Simulation summary

PET-OMAD-S (machine-learned potential) predicts that η-AuSn4 (space group Ccce) (-2.25% biaxial strain in the (001) plane, other dimensions held) has an energy relative to the unstrained cell of 11.20 meV/atom and a mean in-plane stress, positive in tension of -3.419 GPa.

DFT (PBE) gives Nb8AsP7 (space group C2) (+1% uniaxial strain along [100]) a calculated band gap of 0.00 eV.